Computed values

Cu3Pt7 (C2) / EAM (force field) / bulk modulus: 207 GPa